Simulation summary

Li2ZnGeTe4 in I-4
functional: DFT-r2SCAN
E_form: -0.62 eV atom⁻¹

BaCd2In2 in I4/mmm
functional: DFT-PBEsol
calculated energy gap: 0.00 eV

Nb6C7 in P-3m1
functional: r2SCAN+rVV10
free-carrier plasma frequency along the direction where it is highest: 3.90 eV
ħω_p,max − ħω_p,min: 1.48 eV

Th₃SiC in Cmcm
functional: PBEsol, Reuss's bound at 300 K
Reuss-averaged bulk modulus at 300 K (PBEsol): 90 GPa

Sb₅Te₄ in C2/m, nonmagnetic calculation
functional: DFT-r2SCAN
E_form: -0.06 eV atom⁻¹

BaCdS₂ in Pnma
functional: HSE06+D3
E_form: -1.62 eV atom⁻¹

Nd2Ti2O7 in P21
functional: DFT-PBEsol
optical dielectric constant: 5.60
lowest optical phonon frequency at Γ: 61 cm⁻¹
frequency of the highest optical mode at the Γ point (LO–TO splitting included): 830 cm⁻¹
mean polar phonon frequency: 144 cm⁻¹

YZnSb in P6₃/mmc
functional: DFT-r2SCAN
average volume per atom: 22.9 Å^3/atom

TiO(SeO4) in Pnma
functional: DFT-r2SCAN
net magnetization: 0.00 Bohr magnetons per atom

Ca₂CdAs₂ in Cmc2₁
functional: DFT-r2SCAN
theoretical density: 4.46 g cm⁻³
formation energy ΔE_cp relative to the most competing phases: -54 meV/atom
atomization energy per atom: 3.32 eV atom⁻¹

Ra₅Ba in Cmmm
functional: DFT-r2SCAN
theoretical density: 4.93 g cm⁻³
formation energy ΔE_cp relative to the most competing phases: 3 meV/atom
atomization energy per atom: 1.56 eV atom⁻¹
DOS at E_F: 1.08 per eV per atom

ScPdH₃ in Cmcm
functional: r2SCAN with the coupling to phonons
Sommerfeld constant γ from r2SCAN: 5.82 mJ/(mol K²)